Calculated properties

one-shot HSE06 on r²SCAN+rVV10 orbitals and geometries gives a slab model of the orthorhombic Pca21 HfO2 (111) surface (free-standing, 3 cation layers) (c as polar axis, F⁻ bound to the positive polar surface and F on O sites of the negative one, areal density 1 per 45 Å² each) (remark: not checked against measurements; the k-mesh can miss a band edge) an electron affinity (from the bulk band edge, polarization's positive face) of 2.44 eV and an electron affinity (from the bulk band edge, polarization's negative face) of 1.89 eV.
r²SCAN+rVV10 gives a slab model of the orthorhombic Pca21 ZrO2 (111) surface (free-standing, 3 cation layers) (c as the polar axis, unpassivated) (remark: not checked against measurements; the k-mesh can miss a band edge) an electron affinity (from the bulk band edge, polarization's positive face) of 2.54 eV and an electron affinity (from the bulk band edge, polarization's negative face) of 3.31 eV.
one-shot HSE06 on r²SCAN+rVV10 orbitals and geometries predicts that a slab model of the orthorhombic Pca21 Hf0.5Zr0.5O2 (010) surface (free-standing, 6 cation layers) (polarization along c, alternating Hf and Zr planes, 1 O replaced by NH per 27 Å² cell on each surface) (remark: not checked against measurements; sensitive to the arrangement of H; the k-mesh can miss a band edge) has an electron affinity (from the bulk band edge, face with the higher vacuum level) of 1.85 eV and an electron affinity (from the bulk band edge, face with the lower vacuum level) of 1.82 eV.
one-shot HSE06 on r²SCAN+rVV10 orbitals and geometries gives a free-standing (11-20) film of 10 cation layers cut from wurtzite (P63mc) ZnO (bare) (remark: not checked against measurements; the k-mesh can miss a band edge) an electron affinity (from the bulk band edge, mean of both faces) of 4.73 eV.
r²SCAN+rVV10 predicts that a free-standing α-Ga2O3(11-20) slab (corundum, R-3c) with 6 cation layers (indices in the a, b, c = 5.0, 5.0, 13.4 Å setting, adsorbate-free) (remark: not checked against measurements; the k-mesh can miss a band edge) has an electron affinity (from the bulk band edge, mean of both faces) of 4.87 eV.
HSE06 on r²SCAN+rVV10 geometries predicts that a substrate-free ultrathin film of anatase-type TiO2 (parent space group I41/amd, (112) orientation, 6 cation layers) (HF adsorbed on both faces, 3 per 29 Å² on each) (remark: not checked against measurements; some molecules are loosely bound and turn easily; sensitive to the arrangement of H; the k-mesh can miss a band edge) has an electron affinity (from the bulk band edge, mean of both faces) of 5.29 eV.